DFT results

Crystal, Space group, Case, Theory, Remark, Engineering shear strain at the peak stress [%]
NZr, Fm-3m, "in shear on (110) along [1-10], other stresses relaxed", RPBE, not checked against measurements; in r2SCAN an instability sets in before the peak, 17.5
BP, F-43m, "in shear on (111) along [-1-12], other stresses relaxed", r²SCAN, not checked against measurements, 26.2